First-principles data

Compound; Case; Theory; Remark; Result
H2 dissociation (H2* → 2 H*) on Mo(321) with 5.4 preadsorbed SiCl per nm²; 1.11 nm² of surface per periodic cell; r2SCAN+rVV10//rev-vdW-DF2; "the same calculation in rev-vdW-DF2 missed its lab check on clean surfaces' barriers; the layer is metastable"; "transition-state energy referenced to the vapour-phase reactant -0.36 eV; change in apparent activation energy relative to the clean surface, both measured from the gas phase 0.20 eV"
dissociation of adsorbed HCOOH into adsorbed HCOO and H on CH3C-precovered Rh(111) (4.0 CH3C per nm²); 1.01 nm² of surface per periodic cell; RPBE//rev-vdW-DF2; any barrier to entering the layer is left out; transition-state energy referenced to the vapour-phase reactant 0.37 eV
elementary reaction *Al(Me-amd)(CH3)2 → *Al(Me-amd)(CH3) + *CH3 on CoAl(110) (Al/Co termination); Me-amd: N,N'-dimethylacetamidinate; optB88-vdW//rev-vdW-DF2; the same calculation in rev-vdW-DF2 missed its lab check; transition-state energy referenced to the vapour-phase reactant -1.61 eV
the reaction RuO3* → RuO2* + O* on Ru(0001) precovered with 5.9 I per nm²; 1.02 nm² cell; rev-vdW-DF2; "this method missed its lab check on clean surfaces' barriers; the saddle has no imaginary mode on a rigid slab; any barrier to entering the layer is left out"; transition-state energy referenced to the vapour-phase reactant -2.80 eV
splitting of SiCl3CH3* into CH3* and SiCl3* on the TaSi2(10-12) surface with silicon as the outermost layer; -; RPBE//rev-vdW-DF2; -; transition-state energy referenced to the vapour-phase reactant 2.16 eV
the reaction AlH2(acac)* → AlH(acac)* + H* on Ni(111); acac: acetylacetonate; RPBE//rev-vdW-DF2; -; transition-state energy referenced to the vapour-phase reactant -0.12 eV
the reaction MoH2Cp2* → MoH2(cyclo[CCHCHCHCH])(Cp)* + H* on Si-terminated tetragonal MoSi2(112) precovered with 15.7 Si per nm²; 1.65 nm² cell; RPBE//rev-vdW-DF2; "the barrier may be far too high, as the path may not begin at the reactant's lowest pose; the surface itself rearranges; the layer rearranges into a lower form than its reference; the search may have missed a lower arrangement of the layer; the layer is metastable"; transition-state energy referenced to the vapour-phase reactant 1.76 eV
dissociation of adsorbed CH2F2 into adsorbed CHF2 and H on Ir(211); -; RPBE//rev-vdW-DF2; -; transition-state energy referenced to the vapour-phase reactant 0.57 eV
splitting of Al(CH3)3* into Al(CH3)2* and CH3* on the aluminum-terminated (001) face of theta-CuAl2 after preadsorption of 8.2 chlorine atoms per square nanometer; 1.46 nm² of surface per periodic cell; rev-vdW-DF2; "this method missed its lab check on clean surfaces' barriers; the surface itself rearranges; the layer rearranges into a higher form than its reference, and a lower one may exist; any barrier to entering the layer is left out"; transition-state energy referenced to the vapour-phase reactant 0.01 eV
SiH3I* dissociation to SiH3* + I* on the Ti5Si3(0001) surface exposing both Si and Ti; -; RPBE//rev-vdW-DF2; "its magnetic state may differ from rev-vdW-DF2's; the program warned about an electronic state; it probably has a faster way to split"; transition-state energy referenced to the vapour-phase reactant -1.44 eV
dissociation of adsorbed HCl into adsorbed Cl and H on the Ru/Si-terminated (110) surface of CsCl-type RuSi; -; RPBE//rev-vdW-DF2; -; transition-state energy referenced to the vapour-phase reactant 0.33 eV
SiCl3OC(CH3)(CHC(CH3)(O))(a) → acac(a) + SiCl3(a) on NiSi (111) with Ni/Si termination; acac: acetylacetonate; rev-vdW-DF2; "this method missed its lab check; only an estimate, as no saddle converged"; transition-state energy referenced to the vapour-phase reactant -0.99 eV
reaction AlH(CH3)2* → AlH(CH3)* + CH3* on Al/Ni-terminated NiAl(110) precovered with 8.5 CO per nm²; 0.94 nm² of surface per periodic cell; RPBE//rev-vdW-DF2; any barrier to entering the layer is left out; transition-state energy referenced to the vapour-phase reactant 1.31 eV
reaction cyclo[C(CH2CH3)(SiH3)CHCHCHCH]* → cyclo[C(CH2CH3)(SiH2)CHCHCHCH]* + H* on Si-terminated CoSi2(111); -; RPBE//rev-vdW-DF2; -; transition-state energy referenced to the vapour-phase reactant 1.44 eV